Calculated properties

Formula & Symmetry & System & Method & Remark & Result \\
\hline
gaseous SnMe3(NMe2)⁻ & - & doublet, anion of: (dimethylamido)trimethyltin & ωB97X-D3(BJ) & the ion is at best metastable & Sn Hirshfeld charge 0.26 e; least positive Hirshfeld charge on one methyl ligand -0.31 e; most positive Hirshfeld charge of an individual coordinated methyl group -0.26 e; dimethylamido ligand charge (Hirshfeld) -0.44 e; integrated spin density on the Sn atom (Hirshfeld partitioning) 0.49; Hirshfeld spin population per methyl ligand (minimum value) 0.01 \\
[Ti(C$_{10}$H$_{12}$N$_{2}$O$_{8}$)(H$_{2}$O)](aq) & - & distorted pentagonal bipyramidal, singlet, ligand bound by 2 amine N and 4 carboxyl O; ligand, in any protonation state: ethylenediaminetetraacetate & ωB97M-V/SMD//B3LYP-D4 with no outer waters & - & Wiberg bond order, Ti–carboxyl O (minimum) 0.56; WBI_max for Ti–O(carboxyl) 0.68; lowest Wiberg bond order from Ti to the ligand's amine N 0.38; highest Wiberg bond order from Ti to the ligand's amine N 0.39; Ti–OH2 Wiberg bond index 0.39 \\
Si-terminated C54 TiSi2(010) with 16.0 O atoms per nm², deposited at random and annealed & - & mean of 2 samples, cut with its top layer 0.72 Å above the next (Ti) layer, 163 Å² surface cell, with a the shortest axis and c the longest & r²SCAN + Boltzmann transport & this method missed its lab check on pure metals; the bare face reconstructs in this cell & complement of the specularity parameter, 1 - p (0 for specular scattering) 0.776; ⟨Δρ·d⟩ per surface, average over current directions, thick film 15.02 μΩ cm nm; excess resistivity × film thickness per surface, thick-film limit, for current flow along [100] 14.70 μΩ cm nm; excess resistivity × film thickness per surface, thick-film limit, for current flow along [001] 15.33 μΩ cm nm \\
W & Im-3m & interstitial O, in the lowest form on its migration path & DFT (PBEsol) & this method missed its lab check & lowest principal elastic dipole moment (positive sign: defect expands the lattice) 17.8 eV; intermediate eigenvalue of the elastic dipole tensor (positive for lattice expansion) 19.1 eV; largest principal value of the elastic dipole tensor (positive for lattice expansion) 19.1 eV \\
gas-phase reaction Ti(MeCp)Br3 → Ti(MeCp)Br2 + Br & - & - & PBE0-D3(BJ) & - & interatomic distance from titanium to the bromine atom of the leaving ligand in the reactant 2.373 Å; summed Wiberg-Mayer bond order to the departing ligand 0.98; relaxed stretching force constant of the bond being broken 174 N/m; Bader fragment charge of the leaving ligand before dissociation -0.54 e; bond snapping energy (electronic, unrelaxed fragments) 342 kJ/mol \\
clean TiN(100) & - & reaction [C5H4N]* + MoO2Cl2 → Cl* + [C5H4N]MoO2Cl* at a full inhibitor layer of pyridine (bound by pyridine → C5H4N* + ½ H2; 4.5 per nm²), 1.78 nm² cell, gas at 10 Pa & transition-state theory on r²SCAN+rVV10 & not checked against measurements; from a constrained structure, not a true saddle; the adsorbed precursor is ionized, so this holds only at about one per cell; the top may be a constrained point on the way into the layer; with estimated vibrations & log10(ν / s⁻¹) of the reaction out of the adsorbed state at 400 °C 11.6; log10 k$_{fwd}$ (k$_{fwd}$ in s⁻¹, adsorbed reactant) at 400 °C -4.2 \\
one Mn atom on free-standing monolayer 1H-MoSe2 with a vacancy of one Mo and three of its Se neighbours (cut from the upper face) & - & where it lands from below & r²SCAN+rVV10 & this method missed its lab check & height above the mid-plane of the sheet -0.53 Å \\
methylated amorphous SiO2 (a model of SiOCH), with 2.8 Si-CH3 and 1.4 OH per nm² & - & reaction [C2H2O2]H* + RuO4 → [C2H2O2]ORuO2(OH)* at a full inhibitor layer of acetic acid (bound by AcOH + OH* → C2H3O2* + H2O; 0.7 per nm²), 1.45 nm² cell, gas at 10 Pa & transition-state theory on ωB97M-V//r²SCAN+rVV10 & not checked against measurements; its electronic state is in doubt; one patch of a glass that a learned potential made; the product can fall back, so it assumes a further step that takes 1 s; the slab may have a lower form; with estimated vibrations & log10 of the net rate per site in s⁻¹ at 150 °C, ignoring competing reactions -9.9; log10 of the net rate per site in s⁻¹ at 250 °C, ignoring competing reactions -8.0; log10 of the net rate per site in s⁻¹ at 350 °C, ignoring competing reactions -6.7 \\
Mo–Pt pair (neutral atoms, isolated) & - & lowest electronic state found & scalar-relativistic r²SCAN & - & energy gap between the two lowest electronic configurations found at 1.5 Å 0.33 eV; energy gap between the two lowest electronic configurations found at 1.6 Å 0.06 eV; energy gap between the two lowest electronic configurations found at 1.8 Å 0.66 eV; energy gap between the two lowest electronic configurations found at 2 Å 0.47 eV; energy gap between the two lowest electronic configurations found at 2.2 Å 0.26 eV \\
gaseous OsOCl & - & name: chlorooxoosmium & ωB97M-V//ωB97X-D3(BJ) & - & ground-state multiplicity 2 \\
clean Mo(110) & - & reaction MoCl5 → MoCl4* + Cl* at a full inhibitor layer of hexafluoroacetylacetone (enol) (bound by Hhfac → C5HO2F6* + ½ H2; 2.6 per nm²), 1.54 nm² cell & rev-vdW-DF2//r²SCAN+rVV10 & not checked against measurements; its electronic state is in doubt & reaction energy before product desorption, relative to the separated reactants -0.73 eV \\
gas-phase reaction Ni(vtms)(CO)3 → Ni(CO)3 + SiMe3(vinyl) & - & vtms: vinyltrimethylsilane & r²SCAN-D4//PBE0-D3(BJ) & this method missed its lab check & bond strength as the dissociation enthalpy at T = 298 K 96.0 kJ/mol \\
the gas-phase dissociative ionization e⁻ + GaF3 → GaF2 + F⁺ + 2 e⁻ & - & - & ωB97M-V//ωB97X-D3(BJ) & not checked against measurements & thermodynamic threshold energy at 0 K 22.50 eV \\
amorphous InGaZnO_x (In/Ga/Zn molar ratio 2/2/1) & - & Ga atom (bonded to 4 O at 1.80 to 1.93 Å), defect-free, quenched sample 1 & DFT (r2SCAN) & such values missed their lab check; a learned potential made the glass & ⁷¹Ga quadrupole coupling constant (C_Q) 23.9 MHz; EFG asymmetry parameter η 0.61 \\
wurtzite-type CoO(0001) surface with a bridging OH coverage of 5.7 nm⁻² (model of the native oxide of Co) & - & reaction O-H* + MoO2Cl2 → O-MoO2Cl* + HCl, 1.40 nm² cell & r²SCAN+rVV10 & this method missed its lab check on barriers; a lower path may exist; a structure isn't fully relaxed; other bonds change too & transition-state level, with the zero of energy at the separated reactants -1.64 eV \\
diamond cubic silicon & Fd-3m & substitutional Cd impurity, in its lowest form at each charge & hybrid DFT (HSE06) & the spin is unsure & CTL (0/-1) referenced to the valence band edge, cell volume changed hydrostatically by -1.5% 0.483 eV; CTL (0/-1) referenced to the valence band edge, cell volume changed hydrostatically by +1.5% 0.492 eV; (0/-1) transition level above the valence band maximum under -2% biaxial (001) in-plane strain, for the lowest-energy orientation 0.453 eV; (0/-1) transition level above the valence band maximum under +2% biaxial (001) in-plane strain, for the lowest-energy orientation 0.322 eV; defect level E(0/-1) − E$_{v}$ in the most stable orientation, uniaxially stressed along [110] to -1% strain 0.395 eV; defect level E(0/-1) − E$_{v}$ in the most stable orientation, uniaxially stressed along [110] to +1% strain 0.478 eV \\